{"formula": "clean Mo(110) single-crystal surface", "case": "ordered monolayer of the carboxylic acid C3H6O2 (R-COOH → RCOO* + ½ H2, R = ethyl), 3.58 molecules/nm², 1 per cell", "xc": "r²SCAN+rVV10 on rev-vdW-DF2 geometries", "remark": "not checked against measurements; a carboxylate has bent over, and binds through its carbon too", "energy of reaction per attached molecule starting from the unfunctionalised substrate and the gas (negative if downhill) [eV]": -2.57}